Computed values

According to r²SCAN+rVV10, the (101) surface of ThSnS (P4/nmm) has a surface energy per unit area of 1.1 J/m2.

At the r²SCAN, for the best-conducting or the mean polarisation level, ZnAl5 (P6_3/mmc) shows a ħω_p of the lowest plasmon (most conductive polarisation or polarisation average) of 15.75 eV.

At the r²SCAN+rVV10 level, the (110) face of Cs2AuH2I (P4/mmm) shows a valence band maximum below the vacuum level of 5.0 eV.

According to r²SCAN, ZnBeTe2 (Pna2_1) has an E_f of -0.5 eV atom⁻¹.

According to r²SCAN, SrW6Br6Cl8 (R-3) has a net spin moment of 0.0 μB/atom.

According to r²SCAN+rVV10, In3Se (R-3m) has a hyperbolic window width ΔE of 0.00 eV, a metric chroma (C*) of 2, a color coordinate L* of 85, an a* of -1, a b* component in CIE L*a*b* color space of -1 and a plasma energy (minimum over polarisation directions) of 5.77 eV.

At the r²SCAN level, La3AlPo6 (Cmc2_1) shows a D_calc of 7.19 g/cm³, an E_compound − E_competing phases of 30 meV/atom and a cohesive energy per atom of 4.07 eV atom⁻¹.

At the Meep, on r²SCAN with the gap of HSE06 level, Ca3Mg2Al4Si4P2 (C2/m) (gap: HSE06, wavelength: 365, period: 100, width: 27, height: 150) shows a wire-grid PER at 365 nm of 54.4 dB and a transmittance of the wire-grid polariser at a wavelength of 365 nm of 66 %.

At the r²SCAN level, ordered W0.75Mo0.25AlB (Amm2) shows a bulk modulus of 240 GPa.

According to r²SCAN, HfW2N4 (Pbcm) has a calculated band gap of 0.6 eV.

According to Boltzmann equation in r²SCAN+rVV10, InGa2N3 (Cmc21) (temperature: 300) has an isotropically averaged lattice contribution to the thermal conductivity at room temperature (vdW-corrected r2SCAN) of 75.9 W m-1 K-1, a smallest principal value of the lattice thermal conductivity tensor at room temperature from the Boltzmann transport equation with r²SCAN of 55.09 W m-1 K-1, a lattice thermal conductivity anisotropy ratio κ_max/κ_min at room temperature (BTE, r2SCAN) of 1.74, an average phonon linewidth-to-frequency ratio at room temperature from the Boltzmann transport equation with r2SCAN of 0.24 % and a relative coherence contribution to the lattice thermal conductivity at room temperature (BTE, r2SCAN) of 0.15 %.

At the phonons alone in r²SCAN, at 300 K level, Sc2GeSe2 (P4/nmm) (spin-orbit: if heavy) shows an intrinsic (phonon-limited) resistivity ρ_e-ph at room temperature (r²SCAN plus SOC correction, if any) of 21.67 μΩ·cm and an electronic mean free path ℓ at room temperature from r²SCAN, with any spin–orbit coupling correction included of 12.0 nm.

According to r²SCAN+rVV10, Rb2PbGe (C2) (temperature: 300) has a phonon thermal conductivity along the c axis at room temperature from r2SCAN Boltzmann transport calculations of 0.24 W m-1 K-1.

As measured, CdSiP2 (I-42d) has a band gap of 2.3 eV (chalcopyrite). At the HSE level, CdSiP2 (I-42d) shows a calculated band gap of 2.0 eV.

According to r²SCAN+rVV10, BaLaInSe4 (P21) has a shear modulus G of 20 GPa and a Young's modulus of elasticity of 50 GPa.

According to r²SCANh, Si3Se (Cmcm) has a net spin moment of 0.0 μB/atom.